Calculations on one Br atom on free-standing graphene with a divacancy whose 4 rim atoms are replaced by N with transition-state theory on r2SCAN+rVV10 (remark: not checked against measurements; the atom probably desorbs more easily than it passes; rough, by a factor of ten or more; no tunnelling) yield a log10 of the rate constant in s⁻¹ for crossing the barrier through the sheet from the landing site at 25 °C of -47.1, a log₁₀ of the TST pre-exponential factor in s⁻¹ for through-sheet crossing from the landing site, 25 °C of 11.0, a log10 of the rate constant in s⁻¹ for crossing the barrier through the sheet from the landing site at 400 °C of -14.7 and a log₁₀ of the TST pre-exponential factor in s⁻¹ for through-sheet crossing from the landing site, 400 °C of 11.1.

Calculations on Cl/1H-MoS2 (one Cl atom, free-standing monolayer, one top-side V_S) with transition-state theory on r2SCAN+rVV10 (remark: not checked against measurements; bonds of the sheet break open; new bonds form within the sheet; the guest pulls one of the sheet's atoms from its place; the atom probably desorbs more easily than it passes; rough, by a factor of ten or more; no tunnelling) yield a log10 of the rate of crossing the barrier through the sheet in s⁻¹, from where it lands from above, 25 °C of -100.0, a log10 of the prefactor for crossing the barrier through the sheet in s⁻¹ (from where it lands from above, 25 °C) of 12.4, a log10 of the rate of crossing the barrier through the sheet in s⁻¹, from where it lands from above, 400 °C of -37.4 and a log10 of the prefactor for crossing the barrier through the sheet in s⁻¹ (from where it lands from above, 400 °C) of 12.4.